Simulation summary

With r2SCAN molecular dynamics, we obtain for a primary W recoil in WS₂ (2H structure, 6-fold S coordination, 150 atoms per simulation cell, 0 K, r2SCAN+rVV10 lattice, initial velocity ≈3° from [0001] and 48° from one of the atom's outgoing bond vectors, along a line missing the S 4.7 Å ahead by 0.2 Å) a farthest excursion of the struck atom (after a recoil of 6.91 eV) of 0.93 Å, a farthest excursion of the struck atom (after a recoil of 11.9 eV) of 1.46 Å, a farthest excursion of the struck atom (after a recoil of 14.3 eV) of 1.79 Å, a farthest excursion of the struck atom (after a recoil of 15.7 eV) of 2.65 Å and a farthest excursion of the struck atom (after a recoil of 17.2 eV) of 2.97 Å.

Calculations on a primary Si recoil in Si₂N₂O (in sinoite (c < b < a), an atom bonded to 3 N and 1 O in a 200-atom cell at 0 K, recoiling along [-1 0.3 -0.33], 23° off-bond, 0.6 Å from the O atom 1.5 Å ahead) with r2SCAN molecular dynamics yield a farthest excursion of the struck atom (after a recoil of 11.9 eV) of 0.76 Å, a farthest excursion of the struck atom (after a recoil of 17.2 eV) of 1.01 Å, a farthest excursion of the struck atom (after a recoil of 20.6 eV) of 1.21 Å, a farthest excursion of the struck atom (after a recoil of 24.8 eV) of 1.57 Å, a farthest excursion of the struck atom (after a recoil of 29.7 eV) of 2.10 Å and a farthest excursion of the struck atom (after a recoil of 32.6 eV) of 3.15 Å.

Calculations on a primary In recoil in ordered In₀.₅Ga₀.₅As (CuAu-ordered zinc blende, PKA bonded to 4 As, 144-atom supercell, 0 K, recoil along [0.59 -0.24 1], 47° from the nearest bond direction, impact parameter 1.1 Å to the As atom 4.7 Å ahead) with r2SCAN molecular dynamics yield a farthest excursion of the struck atom (after a recoil of 6.91 eV) of 2.55 Å, a farthest excursion of the struck atom (after a recoil of 8.29 eV) of 2.80 Å, a farthest excursion of the struck atom (after a recoil of 9.95 eV) of 3.18 Å, a farthest excursion of the struck atom (after a recoil of 11.9 eV) of 3.71 Å, a farthest excursion of the struck atom (after a recoil of 13.1 eV) of 4.57 Å and a farthest excursion of the struck atom (after a recoil of 14.3 eV) of 5.45 Å.

Calculations on a primary Si recoil in SiO₂ (α-quartz type, PKA coordinated by 4 O, 180-atom supercell, 0 K, recoil direction [-0.06 -0.94 1 0.29], 48° from the direction to a bonded neighbor, impact parameter 1.2 Å with the O atom 1.1 Å ahead) with r2SCAN molecular dynamics yield a farthest excursion of the struck atom (after a recoil of 35.7 eV) of 5.29 Å.